First-principles data

Crystal, Method, Remark, Energy penalty for substitutional occupancy by Y relative to its most stable state there [eV], Energy of the Y–vacancy complex on Rh sites above the most stable Y configuration there [eV]
Y diffusion in the Rh bulk, RPBE, the same calculation in r2SCAN missed its lab check, 0.00, 1.24